Simulation summary

Within DFT (r2SCAN), Va_Sb^× (site 3 of 3) in Ga2Al2AsSb3 (space group Pm) (simulation box of 32 atoms) is found to have a calculated occupied-unoccupied gap of 0.000 eV.
A neutral Li vacancy in Li2BaTa2O7 (space group I4/mmm) (24-atom cell) was studied in PBE0, where its calculated occupied-unoccupied gap equals 0.000 eV.
6R-CaGe2 (space group R-3m) was studied in r2SCAN+D3(BJ), where its calculated occupied-unoccupied gap equals 0.000 eV.
Within hybrid DFT (HSE06), a neutral Si-on-Ge antisite (site 2 of 2) in Ge2Si9C (space group P3m1) (48-atom cell) is found to have a calculated occupied-unoccupied gap of 0.000 eV.